Simulation summary

We ran a mean-field microkinetic model on RPBE//rev-vdW-DF2 (worse than guessing on published processes) on the thermal ALD cycle Mo(C₆H₆)₂ / purge / HCOOH / purge for Mo on Mo(110) (doses: 10 Pa for 2 s then 100 Pa for 10 s, with 5 s purges) (remark: this model missed its lab check; the model has no sink for the precursor's carbon, so any that stays limits growth; saturation is unsure, as dense layers rebuild the surface; unlimited, CVD-like growth from an endless supply of gas, with solid Mo4O11 favoured) and found that its net Mo growth per cycle (100 °C) is 7.1 atoms/nm².